Task: estimate the r²SCAN+rVV10 result for a surface O atom (bonded to H and 2 Al, and to Ti of the adsorbate; donating an H bond to O; 0.2 Å above the adsorbate-free surface's top heavy atom) beside intact adsorbed Ti(OEt)4 on hydroxyl-terminated α-Al₂O₃(0001) at a bridging OH coverage of 15.3 nm⁻² (areal coverage of 0.73 per square nanometer).
Answer: bond length O-H 0.98 Å, shortest bond length O-Al 1.89 Å, longest bond length O-Al 2.18 Å, bond length O-Ti (to the adsorbate) 2.25 Å and hydrogen-bond length from H to its acceptor (donated to O) 1.92 Å

Task: estimate the r²SCAN+rVV10 result for an O atom (bonded to H and C, and to Hf of the surface; donating an H bond to O) of intact adsorbed EtOH on monoclinic HfO₂(001) after fluorination, with 7.6 F atoms/nm² in bridge sites (areal coverage of 0.95 per square nanometer) (remark: one of several forms of this termination; the surface is metastable, as it has a lower form).
Answer: bond length O-H 0.98 Å, bond length O-C 1.45 Å, bond length O-Hf (to the surface) 2.23 Å, hydrogen-bond length from H to its acceptor (donated to O) 1.92 Å and height above the adsorbate-free surface's top heavy atom 0.9 Å

Task: estimate the r²SCAN+rVV10 result for a surface O atom (bonded to H and 2 La, and to Al of the adsorbate; donating an H bond to O; 0.2 Å above the adsorbate-free surface's top heavy atom) beside the adsorbed product of the step O-AlEt2* + H2O → O-AlEt(OH)* + C2H6 (earlier: AlEt3 monomer binds at O-H and loses Et as C2H6) on hydroxylated (0001) surface of hexagonal La₂O₃ with 10.0 OH groups per nm² (areal coverage of 0.83 per square nanometer) (remark: one of several forms of this termination; the surface is metastable, as it has a lower form; the product may have lower forms).
Answer: bond length O-H 0.98 Å, shortest bond length O-La 2.59 Å, longest bond length O-La 2.90 Å, bond length O-Al (to the adsorbate) 1.79 Å and hydrogen-bond length from H to its acceptor (donated to O) 1.88 Å

Task: estimate the r²SCAN+rVV10 result for a surface O atom (bonded to H and 2 In; donating an H bond to O; 0.6 Å below the adsorbate-free surface's top heavy atom) beside reacted SiMe3Cl (split into C3H9Si (on O) and Cl (on In)) on hydroxylated bixbyite In₂O₃(111) substrate with 3.4 × 10¹⁴ bridging OH groups/cm² (areal coverage of 0.56 per square nanometer) (remark: other products may be lower).
Answer: bond length O-H 1.01 Å, bond length O-In 2.12 Å and hydrogen-bond length from H to its acceptor (donated to O) 1.51 Å

Q: What does r²SCAN+rVV10 give for an O atom (in C5H8O2; bonded to H and C; donating an H bond to O) of reacted acetylacetone (enol) (turned into C6H11O2 (with CH3 from the slab, on Si)) on amorphous SiO2 with 2.1 OSiMe3 and 2.1 OH per nm² (coverage 0.69 per nm²) (remark: one small patch, and a learned potential made the glass; the surface is metastable, as it has a lower form; other products may be lower)?
A: The bond length O-H is 0.98 Å, the bond length O-C is 1.36 Å, the hydrogen-bond length from H to its acceptor (donated to O) is 1.82 Å and the height above the adsorbate-free surface's top heavy atom is 1.6 Å.

Task: estimate the r²SCAN+rVV10 result for an O atom (in C2H2F3O2; bonded to H and C) of reacted CF3COOH (turned into C2H2F3O2 (with H from the slab, on Si)) on Si(111) surface with each outermost Si atom capped by one H atom (areal coverage of 0.87 per square nanometer) (remark: other products may be lower).
Answer: bond length O-H 0.97 Å, bond length O-C 1.39 Å and height above the adsorbate-free surface's top heavy atom 2.9 Å